First-principles data

crystal; symmetry; functional; result
Hf6ZnIn; P4/mmm; DFT-r2SCAN; "number of electrons in occupied 5p states per In atom 2.5; In 5p-band center vs. E_F (occupied states) -2.70 eV"
YPd4As2; Cmmm; DFT-r2SCAN; D(E_F) 0.38 per eV per atom
KMnF6; P-1; r2SCAN+U shifted to the HSE06 gap; "long-wavelength index of refraction 1.93; high-frequency dielectric constant 3.74; n at 589 nm 2.70; double refraction at long wavelengths 0.274; Δn(589 nm) 0.890; direct optical absorption onset E_onset at 1 μm⁻¹ 1.94 eV"
Mn3AsN; I4/mcm; DFT-r2SCAN; net spin moment 0.00 μB per atom
LaNi3Rh2; Cmmm; DFT-r2SCAN; "mean Bader charge on lanthanum atoms 1.55 e; mean Bader charge on nickel atoms -0.14 e; mean Bader charge on rhodium atoms -0.56 e"
Na3Ba2NpO6; C2/m; r2SCAN+U; "number of electrons in occupied 5p states per Ba atom 5.9; occupied Ba 5p band center relative to the valence band maximum -12.11 eV; number of electrons in occupied 6d states per Np atom 1.7; occupied Np 6d band center relative to the valence band maximum -3.69 eV; number of electrons in occupied 5f states per Np atom 3.6; occupied Np 5f band center relative to the valence band maximum -1.68 eV"
CsRb2CdH5; I4/mcm; DFT-r2SCAN; "m_h (∥ ab) 1.6 m0; m_h* (∥ c) 0.69 m0"
NiNb3S6; P6_322; r2SCAN+SOC; "Ni orbital moment for magnetization along the c axis 0.072 μB; orbital moment μ_L of Ni with magnetisation parallel to [120] 0.068 μB"
YIrAl4; Pmma; DFT-r2SCAN; theoretical electronic band gap E_g with SOC included 0.00 eV
LaSnGe; Cmcm; DFT-r2SCAN; "number of electrons in occupied 5p states per Sn atom 2.5; Sn 5p-band center vs. E_F (occupied states) -2.46 eV; number of electrons in occupied 4s states per Ge atom 1.3; Ge 4s-band center vs. E_F (occupied states) -8.42 eV; number of electrons in occupied 4p states per Ge atom 2.7; Ge 4p-band center vs. E_F (occupied states) -2.65 eV"
NiIr3; Imm2; DFT-r2SCAN; "L* (CIELAB colour) 86; CIELAB a* 1; b* coordinate in CIELAB colour space 1; chroma in the CIE L*a*b* colour space 1"
Co2Ni4Zn; C2/m; DFT-r2SCAN; "shear modulus 88.7 GPa; elastic modulus 232 GPa; transverse contraction ratio 0.31; ρ_calc 9.12 g/cm3; bulk modulus B 201 GPa; elastic anisotropy (universal index) 1.5"